r²SCAN+rVV10 predicts that an inhibitor layer of 2,2,6,6-tetramethyl-3,5-heptanedione (enol) (bound by Hthd → C11H19O2* + ½ H2) on clean (0001) facet of Ru (1.57 nm² cell) (remark: this method missed its lab check on layers' densities and losses) has a reaction energy per molecule for raising the grafting density from 0 to 0.6 nm⁻² of -2.43 eV, a reaction energy per molecule for raising the grafting density from 0.6 to 1.3 nm⁻² of -2.01 eV, a reaction energy per molecule for raising the grafting density from 1.3 to 1.9 nm⁻² of -0.46 eV and a reaction energy per molecule for raising the grafting density from 1.9 to 2.5 nm⁻² of 1.69 eV.